At the r2SCAN level, a neutral Zr vacancy in ZrNiH3 in Cmcm (Zr-rich) shows an E_form of 3.78 eV.
According to r2SCAN, a neutral Ge vacancy in Ti4Ge3Si in P21/m (site 2e at 0.84 0.25 0.03, Ge-rich) has an E_form of 2.19 eV.
At the r2SCAN level, a neutral Cr vacancy in CrNb4S8 in P63/mmc (Cr-rich) shows an E_form of 2.51 eV.
According to r2SCAN, the neutral lanthanum vacancy in rhombohedral perovskite CuLaO3 (La-rich limit) has an E_form of 12.31 eV.
At the r2SCAN level, the neutral tantalum vacancy in TaTiC2 in R-3m (Ta-rich limit) shows an E_form of 5.65 eV.
At the r2SCAN+rVV10 level, the neutral arsenic vacancy in chalcopyrite SnZnAs2 (As-rich limit) shows an E_form of 2.04 eV.
According to r2SCAN, the neutral zirconium vacancy in Ga2CoZr6 in P-62m (Wyckoff position 3f at (0.4, 0, 0), in the Zr-rich limit) has an E_form of 2.97 eV.
According to r2SCAN, the neutral iron vacancy in Ir3FeHf4 in I4/mmm (Fe-rich limit) has an E_form of 0.35 eV.
At the r2SCAN level, the neutral phosphorus vacancy in Cr5ZrP3 in P21/m (2e (0.57, 0.25, 0.83), P-rich environment) shows an E_form of 3.59 eV.
According to r2SCAN, the neutral nickel vacancy in PdNi3Si4 in P21/m (2e (0.51, 0.25, 0.9), Ni-rich environment) has an E_form of 1.86 eV.
At the r2SCAN level, the neutral zinc vacancy in Zn7Nb6 in R-3m (3a position, fractional coordinates 0, 0, 0, zinc-rich environment) shows an E_form of 2.33 eV.
At the r2SCAN+rVV10 level, the neutral barium vacancy in Ba3SiI2 in Fddd (Wyckoff site 32h, x = 0.11, y = 0.36, z = 0.22, barium-rich growth) shows an E_form of 2.80 eV.
According to r2SCAN, the neutral strontium vacancy in orthorhombic Sr2Ge (Sr-rich chemical potential, lattice site 4c, frac. coords. [0.02, 0.25, 0.17]) has an E_form of 2.30 eV.
At the r2SCAN level, the neutral germanium vacancy in orthorhombic CaGeO3 perovskite (Ge-rich limit) shows an E_form of 9.72 eV.
At the r2SCAN+rVV10 level, the neutral oxygen vacancy in WSn3O6 in C2/c (8f (0.21, 0.14, 0.06), under oxygen-rich growth conditions) shows an E_form of 4.42 eV.
At the r2SCAN level, the neutral barium vacancy in In2CuBa in Cmcm (Ba-rich limit) shows an E_form of 2.59 eV.
At the r2SCAN level, the neutral arsenic vacancy in MgNaAs in P4/nmm (As-rich limit) shows an E_form of 3.96 eV.
According to r2SCAN+U, the neutral oxygen vacancy in Mo2ZnO4 in Fd-3m (O-rich limit) has an E_form of 4.97 eV.
According to r2SCAN, the neutral germanium vacancy in CdMgGe2P4 in I-4 (2b site (0, 0, 0.5), under Ge-rich conditions) (remark: ends as P on Ge's site beside a vacancy of P) has an E_form of 1.91 eV.
At the r2SCAN level, the neutral germanium vacancy in Ni4GeSi3 in P21/m (Ge-rich limit) shows an E_form of 1.36 eV.
According to r2SCAN, the neutral phosphorus vacancy in SnP3 in R-3m (P-rich limit) (remark: ends as Sn on P's site beside a vacancy of Sn) has an E_form of 1.18 eV.
At the r2SCAN level, a neutral O vacancy in ZnTa2O6 in Pbcn (site 8d at 0.22 0.46 0.57, O-rich) shows an E_form of 5.36 eV.
According to r2SCAN, the neutral oxygen vacancy in W3La2O12 in C2/c (8f (0.12, 0.21, 0.43), under oxygen-rich growth conditions) has an E_form of 4.71 eV.
According to r2SCAN, the neutral platinum vacancy in MoPt2-type Pt2V (Pt-rich limit) has an E_form of 2.09 eV.
According to r2SCAN, the neutral calcium vacancy in Ir3Ca5O12 in P-62m (Wyckoff position 3f at (0.28, 0, 0), in the Ca-rich limit) has an E_form of 6.52 eV.
At the r2SCAN level, the neutral oxygen vacancy in SnSe2O6 in P21/c (4e (0.08, 0.06, 0.74), O-rich environment) shows an E_form of 2.63 eV.
At the r2SCAN level, a neutral Cu vacancy in Sr2Cu2ZnO2S2 in I4/mmm (Cu-rich) shows an E_form of -0.20 eV.
At the r2SCAN level, the neutral oxygen vacancy in Al4Ba3O9 in P-1 (2i, frac. coords. 0.04 0.79 0.37, μ_O at the O-rich limit) shows an E_form of 6.37 eV.
According to r2SCAN, the neutral fluorine vacancy in BaLiF3 in Pm-3m (F-rich limit) has an E_form of 6.97 eV.
At the r2SCAN+rVV10 level, the neutral sulfur vacancy in InCuTeS in Cc (S-rich limit) shows an E_form of 2.42 eV.
At the r2SCAN+rVV10 level, the neutral oxygen vacancy in Mo2ZrO8 in C2/m (4i, frac. coords. 0.39 0 0.63, μ_O at the O-rich limit) shows an E_form of 4.47 eV.
At the r2SCAN+rVV10 level, the neutral oxygen vacancy in Pb4(CO3)Cl6·H2O in P21/m (2e (0.75, 0.25, 0.57), O-rich environment) shows an E_form of 3.54 eV.